{"compound": "gas-phase dissociative electron attachment e⁻ + GaCl2(iPr-amd) → GaCl2⁻ + iPr-amd", "system": "iPr-amd: N,N'-diisopropylacetamidinato", "method": "r2SCAN-D4//ωB97X-D3(BJ)", "remark": "not checked against measurements", "thermochemical threshold at 0 K [eV]": 1.12}
{"compound": "breakdown of Ti(C6H6)2 already adsorbed on Si/Ti-terminated Ti5Si3(0001) into Ti(C6H6)* and C6H6*", "method": "rev-vdW-DF2", "TS Ti···C distance (bond cleavage) [Å]": 2.39, "rigid-slab imaginary frequency at the first-order saddle point, given as a positive number [1/cm]": 107, "Bader charge on the adsorbate in the transition state (net) [e]": -0.69, "ΔZPE‡ (forward) [eV]": -0.07}